DFT results

According to r2SCAN, the 11 O atoms (those within 4 Å of the defect) at interstitial H (charge -1; as H on metal; nearest metals Ga at 1.6 Å, In at 2.1 Å, In at 2.7 Å, Zn at 3.3 Å and In at 3.4 Å) in InGaZnO4 in the amorphous state (remark: not checked against measurements; a learned potential made the glass; usually not the lowest form at this charge; without the cell's charged background, about 0.2 eV higher per unit of positive charge) has a mean initial-state chemical shift in O 1s binding energy with respect to the same sites in the defect-free host of -0.09 eV.